{"formula": "amorphous In-Zn-O with In:Zn = 1:2", "case": "O atom (bonded to 2 In and 2 Zn; 3.45 Å from the defect) at interstitial H (charge +1; as a hydroxyl; nearest metals Zn at 2.2 Å, In at 2.5 Å, In at 2.7 Å, Zn at 2.8 Å and Zn at 2.9 Å)", "xc": "HSE06 on r2SCAN geometries", "remark": "such values missed their lab check; a learned potential made the glass", "quadrupole coupling C_Q of ¹⁷O [MHz]": -2.57}
{"formula": "amorphous Ga-Zn oxide (Ga:Zn = 2:1)", "case": "O atom (bonded to 2 Ga and 1 Zn at 1.80 to 1.96 Å), defect-free, quenched sample 7", "xc": "r2SCAN with semicore states", "remark": "such values missed their lab check; a learned potential made the glass", "quadrupole coupling C_Q of ¹⁷O [MHz]": 4.23}
{"formula": "amorphous In-Ga-O with In:Ga = 1:2", "case": "O atom (bonded to 2 In and 2 Ga; to 2 In and 1 Ga without the defect; 2.43 Å from the defect) at an O vacancy holding one H (charge +1; as H on metal; the missing O was bonded to 1 In and 3 Ga; nearest metals Ga at 1.9 Å, Ga at 1.9 Å, Ga at 2.4 Å, In at 2.7 Å and Ga at 3.2 Å)", "xc": "HSE06 on r2SCAN geometries", "remark": "such values missed their lab check; a learned potential made the glass; the sign means little, as η is near 1", "quadrupole coupling C_Q of ¹⁷O [MHz]": -2.70}
{"formula": "amorphous 2:1:2 indium-gallium-zinc oxide", "case": "O atom (bonded to 2 In and 1 Ga at 1.84 to 2.25 Å), defect-free quenched configuration #5", "xc": "r2SCAN with semicore states", "remark": "such values missed their lab check; a learned potential made the glass", "quadrupole coupling C_Q of ¹⁷O [MHz]": 4.58}
{"formula": "amorphous Ga-Zn-O with Ga:Zn = 1:1", "case": "O atom (neighbours Ga at 1.88 Å (which has 4 O), Zn at 1.91 Å (4 O), Zn at 1.94 Å (4 O), Zn at 2.35 Å (4 O); 2.41 Å from the defect) at interstitial H (charge -1; as H on metal; nearest metals Zn at 1.7 Å, Ga at 1.8 Å, Zn at 2.6 Å, Ga at 2.7 Å and Zn at 2.7 Å)", "xc": "HSE06 on r2SCAN geometries", "remark": "such values missed their lab check; a learned potential made the glass; usually not the lowest form at this charge", "quadrupole coupling C_Q of ¹⁷O [MHz]": 3.59, "field-gradient asymmetry η": 0.38}
{"formula": "amorphous In-Ga-O with In:Ga = 1:5", "case": "O atom (bonded to 2 In and 1 Ga; 2.57 Å from the defect) at interstitial H (charge -1; as H on metal; nearest metals Ga at 1.6 Å, In at 2.3 Å, Ga at 3.0 Å, In at 3.1 Å and Ga at 3.2 Å)", "xc": "HSE06 on r2SCAN geometries", "remark": "such values missed their lab check; a learned potential made the glass; usually not the lowest form at this charge", "quadrupole coupling C_Q of ¹⁷O [MHz]": 6.11}
{"formula": "amorphous In-Ga oxide (In:Ga = 3:1)", "case": "O atom (bonded to 3 In and 1 Ga; 3.58 Å from the defect) at an O vacancy holding one H (charge -1; as H on metal; the missing O was bonded to 3 In and 1 Ga; nearest metals In at 1.9 Å, In at 2.0 Å, Ga at 2.1 Å, In at 2.7 Å and Ga at 3.7 Å)", "xc": "LAK on r2SCAN geometries", "remark": "such values missed their lab check; a learned potential made the glass; it may ionize in a larger cell; metals trap two of the electrons, and in HSE06 such forms are almost never as stable as charge +1", "quadrupole coupling C_Q of ¹⁷O [MHz]": 1.57}
{"formula": "amorphous 1:1:2 indium-gallium-zinc oxide", "case": "O atom (bonded to 2 In, 1 Ga and 1 Zn; 2.92 Å from the defect) at interstitial H (charge -1; as H on metal; nearest metals Zn at 1.8 Å, Zn at 1.8 Å, Zn at 2.5 Å, Zn at 2.7 Å and In at 3.0 Å)", "xc": "LAK on r2SCAN geometries", "remark": "such values missed their lab check; a learned potential made the glass; usually not the lowest form at this charge", "quadrupole coupling C_Q of ¹⁷O [MHz]": 2.67}
{"formula": "amorphous In-Ga-Zn oxide (In:Ga:Zn = 1:2:1)", "case": "O atom (bonded to 1 In, 1 Ga and 1 Zn; 2.40 Å from the defect) at interstitial H (charge +1; as a hydroxyl; nearest metals In at 2.6 Å, Zn at 2.7 Å, In at 2.8 Å, Zn at 2.9 Å and In at 3.0 Å)", "xc": "r2SCAN", "remark": "such values missed their lab check; a learned potential made the glass; the sign means little, as η is near 1", "quadrupole coupling C_Q of ¹⁷O [MHz]": -3.46, "field-gradient asymmetry η": 0.99}
{"formula": "amorphous In-Zn-O with In:Zn = 1:1", "case": "O atom (bonded to 2 In and 3 Zn; to 2 In and 2 Zn without the defect; 2.80 Å from the defect) at an O vacancy holding two H (charge 0; as two H on metals; the missing O was bonded to 2 In and 2 Zn; nearest metals Zn at 2.0 Å, In at 2.1 Å, Zn at 2.5 Å, In at 2.7 Å and In at 3.4 Å)", "xc": "r2SCAN", "remark": "such values missed their lab check; a learned potential made the glass; the structure isn't a minimum in HSE06", "quadrupole coupling C_Q of ¹⁷O [MHz]": 1.65, "field-gradient asymmetry η": 0.51}
{"formula": "amorphous Ga-Zn-O with Ga:Zn = 5:1", "case": "O atom (bonded to 3 Ga; 3.75 Å from the defect) at an O vacancy (charge +2; the missing O was bonded to 4 Ga; nearest metals Ga at 2.0 Å, Ga at 2.1 Å, Ga at 2.3 Å, Ga at 2.4 Å and Ga at 3.6 Å)", "xc": "HSE06 on r2SCAN geometries", "remark": "such values missed their lab check; a learned potential made the glass", "quadrupole coupling C_Q of ¹⁷O [MHz]": 5.35}
{"formula": "amorphous In-Ga oxide (In:Ga = 1:1)", "case": "O atom (bonded to 3 Ga at 1.90 to 1.98 Å), defect-free, quenched sample 6", "xc": "LAK on r2SCAN geometries", "remark": "such values missed their lab check; a learned potential made the glass", "quadrupole coupling C_Q of ¹⁷O [MHz]": 3.61}
{"formula": "amorphous Ga2O3", "case": "O atom (bonded to 3 Ga; 3.44 Å from the defect) at an O vacancy holding two H (charge 0; as two H on metals; the missing O was bonded to 3 Ga; nearest metals Ga at 1.7 Å, Ga at 2.1 Å, Ga at 2.9 Å, Ga at 3.2 Å and Ga at 3.5 Å)", "xc": "r2SCAN", "remark": "such values missed their lab check; a learned potential made the glass", "quadrupole coupling C_Q of ¹⁷O [MHz]": 5.93, "field-gradient asymmetry η": 0.48}
{"formula": "amorphous 3:2:1 indium-gallium-zinc oxide", "case": "O atom (bonded to 2 In and 1 Ga; 3.09 Å from the defect) at an O vacancy holding one H (charge -1; as H on metal; the missing O was bonded to 2 In and 2 Ga; nearest metals Ga at 1.7 Å, Ga at 1.9 Å, In at 2.9 Å, In at 3.4 Å and In at 3.4 Å)", "xc": "LAK on r2SCAN geometries", "remark": "such values missed their lab check; a learned potential made the glass; it may ionize in a larger cell; metals trap two of the electrons, and in HSE06 such forms are almost never as stable as charge +1; includes a lasting rearrangement of the glass", "quadrupole coupling C_Q of ¹⁷O [MHz]": 4.49}
{"formula": "non-crystalline In2O3", "case": "O atom (bonded to 4 In; 3.35 Å from the defect) at an O vacancy holding two H (charge 0; as two H on metals; the missing O was bonded to 4 In; nearest metals In at 2.1 Å, In at 2.2 Å, In at 2.4 Å, In at 2.9 Å and In at 3.9 Å)", "xc": "HSE06 on r2SCAN geometries", "remark": "such values missed their lab check; a learned potential made the glass; the sign means little, as η is near 1", "quadrupole coupling C_Q of ¹⁷O [MHz]": 2.38}
{"formula": "amorphous 1:3:6 indium-gallium-zinc oxide", "case": "O atom (bonded to 1 Ga and 3 Zn; 3.49 Å from the defect) at interstitial H (charge -1; as a hydroxyl; nearest metals Ga at 2.5 Å, Zn at 2.5 Å, In at 3.0 Å, In at 3.0 Å and Ga at 3.0 Å)", "xc": "LAK on r2SCAN geometries", "remark": "such values missed their lab check; a learned potential made the glass; it may ionize in a larger cell; metals trap two of the electrons, and in HSE06 such forms are almost never as stable as charge +1", "quadrupole coupling C_Q of ¹⁷O [MHz]": -2.45}
{"formula": "amorphous 1:3:2 indium-gallium-zinc oxide", "case": "O atom (bonded to 1 In, 1 Ga and 1 Zn; 3.75 Å from the defect) at an O vacancy (charge +2; the missing O was bonded to 2 Ga and 1 Zn; nearest metals Ga at 1.9 Å, Zn at 2.1 Å, Ga at 2.6 Å, Ga at 3.2 Å and Zn at 3.3 Å)", "xc": "HSE06 on r2SCAN geometries", "remark": "such values missed their lab check; a learned potential made the glass", "quadrupole coupling C_Q of ¹⁷O [MHz]": 3.74}
{"formula": "amorphous In-Zn-O with In:Zn = 2:1", "case": "O atom (bonded to 3 In; 3.54 Å from the defect) at interstitial H (charge +1; as a hydroxyl; nearest metals In at 2.6 Å, In at 2.6 Å, In at 2.9 Å, In at 3.4 Å and In at 3.5 Å)", "xc": "LAK on r2SCAN geometries", "remark": "such values missed their lab check; a learned potential made the glass", "quadrupole coupling C_Q of ¹⁷O [MHz]": -2.79}
{"formula": "amorphous In-Zn-O with In:Zn = 5:1", "case": "O atom (bonded to 3 In and 1 Zn; 3.01 Å from the defect) at an O vacancy (charge +2; the missing O was bonded to 2 In and 1 Zn; nearest metals Zn at 2.3 Å, In at 2.5 Å, In at 2.9 Å, Zn at 3.2 Å and In at 3.2 Å)", "xc": "r2SCAN", "remark": "such values missed their lab check; a learned potential made the glass", "quadrupole coupling C_Q of ¹⁷O [MHz]": 1.57, "field-gradient asymmetry η": 0.70}
{"formula": "amorphous In-Ga-O with In:Ga = 2:1", "case": "O atom (bonded to 4 In; 3.07 Å from the defect) at an O vacancy holding one H (charge -1; as H on metal; the missing O was bonded to 2 In and 1 Ga; nearest metals In at 1.6 Å, Ga at 1.8 Å, In at 2.2 Å, In at 3.5 Å and In at 3.5 Å)", "xc": "r2SCAN", "remark": "such values missed their lab check; a learned potential made the glass; it may ionize in a larger cell; metals trap two of the electrons, and in HSE06 such forms are almost never as stable as charge +1", "quadrupole coupling C_Q of ¹⁷O [MHz]": 2.85, "field-gradient asymmetry η": 0.37}
{"formula": "amorphous In-Zn oxide (In:Zn = 1:3)", "case": "O atom (bonded to 1 In and 3 Zn; 2.85 Å from the defect) at an O vacancy holding one H (charge +1; as H on metal; the missing O was bonded to 2 In and 2 Zn; nearest metals Zn at 1.9 Å, Zn at 2.2 Å, In at 2.4 Å, In at 2.4 Å and Zn at 3.1 Å)", "xc": "r2SCAN", "remark": "such values missed their lab check; a learned potential made the glass", "quadrupole coupling C_Q of ¹⁷O [MHz]": -3.21, "field-gradient asymmetry η": 0.55}
{"formula": "amorphous InGaZnO4", "case": "O atom (bonded to 2 In, 1 Ga and 1 Zn; 3.46 Å from the defect) at an O vacancy (charge +2; the missing O was bonded to 1 In, 1 Ga and 2 Zn; nearest metals Zn at 1.9 Å, Ga at 2.0 Å, Zn at 2.4 Å, In at 2.5 Å and Ga at 3.2 Å)", "xc": "r2SCAN", "remark": "such values missed their lab check; a learned potential made the glass", "quadrupole coupling C_Q of ¹⁷O [MHz]": -1.43, "field-gradient asymmetry η": 0.20}
{"formula": "amorphous In-Ga-Zn oxide (In:Ga:Zn = 2:3:1)", "case": "O atom (bonded to 1 In and 2 Ga; to 2 In and 2 Ga without the defect; 3.14 Å from the defect) at an O vacancy holding one H (charge +1; as H on metal; the missing O was bonded to 3 In; nearest metals In at 2.0 Å, In at 2.1 Å, In at 2.4 Å, Ga at 3.1 Å and Zn at 3.3 Å)", "xc": "HSE06 on r2SCAN geometries", "remark": "such values missed their lab check; a learned potential made the glass", "quadrupole coupling C_Q of ¹⁷O [MHz]": 5.08}
{"formula": "amorphous 5:1:6 indium-gallium-zinc oxide", "case": "O atom (bonded to 3 In and 1 Zn; 2.44 Å from the defect) at an O vacancy (charge 0; the missing O was bonded to 3 In and 1 Zn; nearest metals Zn at 1.6 Å, In at 2.1 Å, In at 2.3 Å, In at 2.8 Å and In at 2.9 Å)", "xc": "r2SCAN", "remark": "such values missed their lab check; a learned potential made the glass", "quadrupole coupling C_Q of ¹⁷O [MHz]": 2.59, "field-gradient asymmetry η": 0.83}